Simulation summary

[r²SCAN] CuNiRuTa (space group Pmmm, #47), (001)-plane biaxial strain: -1.6%: longest distance from Cu to its first shell of neighbours = 2.747 Å, strain normal to the (001) plane = 1.533 %
[PBEsol] CdSbO2I (space group P21/m, #11) (remark: without LO-TO splitting): highest zone-center phonon frequency = 538 cm-1
[r²SCAN] Cd3STeSe (space group Cm, #8): longitudinal speed of sound in a polycrystal = 3.592 km/s, transverse speed of sound in a polycrystal = 1.683 km/s, elastic Debye temperature = 182.2 K
[PET-MAD-S 1.6 (machine-learned potential)] TaZr2Mg (space group Cmmm, #65): lowest optical phonon at the zone centre (negative if imaginary) = 69.95 cm⁻¹
[HSE06+D3] Mg2H2O3 (space group P-3m1, #164), uniaxial strain ε = -3% along [11-20] (remark: without LO-TO splitting): highest zone-center phonon frequency = 3993 cm-1
[BEEF-vdW] ZnNiV2Ti2 (space group I-4m2, #119): density of states within about 0.4 eV of the Fermi level = 1.222 states/eV per atom
[HSE06+BSE] Mg2CaS3 (space group P-3m1, #164): refractive index at 589 nm with excitons = 2.448
[HISS] Ga3Ba2Si (space group P6/mmm, #191): calculated band gap = 0.00 eV
[r2SCAN+D3(BJ)] LiKO (space group Cmce, #64): calculated smallest direct gap = 3.476 eV
[PBEsol] GaAl4P5 (space group Imm2): formation energy = -0.54 eV/atom
[PBEsol] AuScF4 (space group P4/mmm, #123): volume = 12.8 Å³/atom
[HSE06] SnInCo2Fe8 (space group I4/mmm, #139) (remark: doubtful: it relaxed to a cell whose proportions differ from the given one's by over 8%): net magnetic moment = 2.32 μB/atom
[PBEsol] IrAgRb2Cl6 (space group P-3m1, #164): volume = 27.8 Å³/atom
[r2SCAN+rVV10] IrLu2MgO6 (space group R-3, #148): density of states within about 0.2 eV of the Fermi level = 0.425 states/eV per atom, spin polarisation near the Fermi level = -89.91 %, largest spin moment on one atom = 0.511 μB
[PBEsol+U] HgSr2O3 (space group I4/mmm, #139): calculated band gap = 0.35 eV
[r²SCAN] TaCaO3 (space group Imma, #74): density of states within about 0.4 eV of the Fermi level = 0.320 states/eV per atom